Computed values

When demicheleite-(I) (bismuth sulfoiodide) in Pnma, no. 62 is calculated with rev-vdW-DF2, the net magnetic moment is 0.00 μB per atom.